Calculated properties

compound & symmetry & system & method & formation energy from the elements [eV atom⁻¹] \\
\hline
PbGeF6 & No. 14 & without spin polarization & PBE0 & -2.58 \\